{"formula": "Fe1 Ni1 Pd1 Pt1", "sg": "#47", "case": "biaxial ε_∥ = -0.75%, (010) plane", "xc": "PBEsol", "longest distance from Fe to its first shell of neighbours [Å]": 2.686, "strain normal to the (010) plane [%]": 0.851}
{"formula": "Co1 Fe7", "sg": "#71", "case": "biaxial ε_∥ = +0.5%, (001) plane", "xc": "PBEsol", "longest distance from Fe to its first shell of neighbours [Å]": 2.433, "strain normal to the (001) plane [%]": -0.382}
{"formula": "Fe1 Pt3", "sg": "#65", "case": "biaxial ε_∥ = +4.5%, (001) plane", "xc": "PBEsol", "longest distance from Fe to its first shell of neighbours [Å]": 2.838, "strain normal to the (001) plane [%]": -2.807}
{"formula": "Fe2 Ni1 Pt1", "sg": "#65", "case": "biaxial ε_∥ = -1%, (010) plane", "xc": "PBEsol", "longest distance from Fe to its first shell of neighbours [Å]": 2.591, "strain normal to the (010) plane [%]": 0.949}
{"formula": "Fe1 Ru1", "sg": "#65", "case": "at 4 gigapascals", "xc": "PBE", "longest distance from Fe to its first shell of neighbours [Å]": 3.025, "change in volume [%]": -1.872}